Q: What does r2SCAN give for orthorhombic Hf1 Se8 Ti2 Zr1 [Pmm2] (-1% isotropic strain within the (001) plane) (remark: doubtful: the average over energy may be far from the value at the Fermi level itself, and can even change the other way)?
A: The average DOS within approximately ±0.4 eV of the Fermi level is 0.259 states/eV per atom.

Q: What does PBE give for monoclinic Ge2 Ir3 Ni5 Si6 [Pm] (+1% isotropic strain within the (001) plane)?
A: The average DOS within approximately ±0.4 eV of the Fermi level is 0.310 states/eV per atom, the ΔE vs. the undeformed cell is 2.138 meV per atom and the average in-plane stress (tensile positive) is 2.507 GPa.

Task: estimate the PBEsol result for orthorhombic Nb2 Se5 [Pmm2].
Answer: average DOS within approximately ±0.4 eV of the Fermi level 0.478 states/eV per atom

Task: estimate the PBE result for orthorhombic O8 Pb1 Ru3 [Cmmm].
Answer: average DOS within approximately ±0.4 eV of the Fermi level 0.620 states/eV per atom

Q: What does PBEsol give for hexagonal N2 Nb1 Ta1 [P6̄] (-1.5% isotropic strain within the (0001) plane)?
A: The average DOS within approximately ±0.4 eV of the Fermi level is 0.132 states/eV per atom, the ΔE vs. the undeformed cell is 10.85 meV per atom and the average in-plane stress (tensile positive) is -10.23 GPa.

Q: What does optB88-vdW give for cubic Al1 Nb4 Te8 [F4̄3m] (-1.5% isotropic strain within the (111) plane)?
A: The average DOS within approximately ±0.4 eV of the Fermi level is 0.523 states/eV per atom, the ΔE vs. the undeformed cell is -2.385 meV per atom and the average in-plane stress (tensile positive) is -0.895 GPa.

Task: estimate the GFN1-xTB (tight binding) result for trigonal C4 Mo1 Si3 [P3m1] (remark: doubtful: the average over energy may be far from the value at the Fermi level itself, and can even change the other way).
Answer: average DOS within approximately ±0.4 eV of the Fermi level 0.354 states/eV per atom

Task: estimate the r2SCAN result for cubic Pd1 Se2 [Pa3̄] (+0.75% isotropic strain within the (110) plane).
Answer: average DOS within approximately ±0.4 eV of the Fermi level 0.567 states/eV per atom, ΔE vs. the undeformed cell 0.690 meV per atom and average in-plane stress (tensile positive) 0.739 GPa

Task: estimate the PBE result for orthorhombic Cd1 Cu1 O3 Sn1 [Pmm2].
Answer: average DOS within approximately ±0.4 eV of the Fermi level 0.202 states/eV per atom

Q: What does vdW-DF-C09 give for tetragonal Co1 Fe7 Ni5 Pd1 [P4mm] (-1% isotropic strain within the (001) plane)?
A: The average DOS within approximately ±0.4 eV of the Fermi level is 0.940 states/eV per atom, the DOS spin polarization near E_F is -20.80 % and the maximum local spin moment is 2.600 μ_B.

Task: estimate the PBE+D3(BJ) result for W3HfS8 [P-6m2] (on the lattice of W3VS8).
Answer: average DOS within approximately ±0.4 eV of the Fermi level 0.125 states/eV per atom

Q: What does PBE give for tetragonal Cd3 Mn1 [P4/mmm]?
A: The average DOS within approximately ±0.4 eV of the Fermi level is 0.481 states/eV per atom and the maximum local spin moment is 4.227 μ_B.